First-principles data

InRh3Mg2 (110) (P4/mmm) (4.4 Å slab) was studied in SCAN+rVV10, where its calculated Eg equals 0.00 eV.
Ni2Pd8Fe (C2/m) was studied in HSE12s, where its calculated Eg equals 0.00 eV.
Within HSE06, Mg4S3Te (P-4m2) is found to have a calculated Eg of 2.52 eV.
Al2BaGe2 (Fmmm) was studied in HSE06, where its calculated Eg equals 0.00 eV.
Zn3Mg2S5 (100) (Imm2) (7.7 Å slab) was studied in r²SCAN+D4, where its calculated Eg equals 3.40 eV.
TlCs2Sb (Imm2) was studied in HISS+SOC, where its calculated Eg equals 0.46 eV.
Pt3NiSc4Se14 (R-3m) was studied in HSE06, where its calculated Eg equals 0.00 eV.
The (010) surface of SrCuMnTe3 (P21/m) (6.2 Å film) was studied in r²SCAN+rVV10, where its calculated Eg equals 0.00 eV.
Within TM, a (11-20) film of LaAgPb (about 7 Å thick) is found to have a calculated Eg of 0.00 eV.
Within PBEsol, AuKTe2 (P4/mbm) is found to have a calculated Eg of 0.61 eV.
Within PBEsol, HfTi2SiO8 (Imm2) is found to have a calculated Eg of 1.70 eV.
Within HSE06, TiWSiC3 (11-20) (P3m1) (9.5 Å slab) is found to have a calculated Eg of 0.00 eV.
Al2Au2Dy (P4/nmm) was studied in MS0, where its calculated Eg equals 0.00 eV.
MnCa5P4 (Cm) was studied in HSE12s (remark: not the ground state), where its calculated Eg equals 1.60 eV.
AlBaP2O8 (P-3m1) was studied in HISS+SOC, where its calculated Eg equals 0.00 eV.
A film with its surfaces parallel to the (100) planes of CoScC2 (roughly 12 angstroms thick) was studied in HSE06, where its calculated Eg equals 0.00 eV.
A (11-20) film of RuB (about 7 Å thick, with Fe for the outermost Ru) was studied in r2SCAN, where its calculated Eg equals 0.00 eV.
MnCuBaSe3 (110) (Cmcm) (3.8 Å slab) was studied in HSE06, where its calculated Eg equals 0.42 eV.
A film with its surfaces parallel to the (0001) planes of Al2Cu2Ni (slab thickness of about 10 Å, indexed in the ordered cell, Al atoms nearest the surface replaced with In) was studied in HSE12s, where its calculated Eg equals 0.00 eV.
Within r²SCAN+SOC, MgHfSn2 (R-3m) is found to have a calculated Eg of 0.00 eV.
The (001) surface of Zr5Ni2 (C2/c) (9.3 Å film) was studied in PBEsol, where its calculated Eg equals 0.00 eV.
CuYbAs2 (100) (P4/nmm) (7.8 Å slab) was studied in r²SCAN+SOC, where its calculated Eg equals 0.00 eV.
Within r²SCAN+rVV10, CoZrSi (100) (Pnma) (16.0 Å slab) is found to have a calculated Eg of 0.00 eV.
Within HSE06, Ni3Rh2 (10-11) (R-3m) (8.9 Å slab) is found to have a calculated Eg of 0.00 eV.
SnMn (10-11) (P6/mmm) (4.2 Å slab) was studied in HSE06, where its calculated Eg equals 0.00 eV.
Within HSE06, AgY3Mg2 (110) (P4/mmm) (7.8 Å slab) is found to have a calculated Eg of 0.00 eV.
Within r²SCAN+D4, AuRb3I2 (I4/mmm) is found to have a calculated Eg of 3.34 eV.
Within SCAN, ScAgSn (P-6m2) is found to have a calculated Eg of 0.00 eV.
InAu3Pd (001) (Cmcm) (7.9 Å slab) was studied in PBEsol, where its calculated Eg equals 0.00 eV.
Sn2Ag2Ba3 (010) (C2/m) (12.4 Å slab) was studied in r²SCAN+SOC, where its calculated Eg equals 0.00 eV.
Within HSE06, ZnAlMn2 (P4/mmm) is found to have a calculated Eg of 0.00 eV.
Within HISS, Pb3MgS3Se (010) (Cm) (4.1 Å slab) is found to have a calculated Eg of 3.04 eV.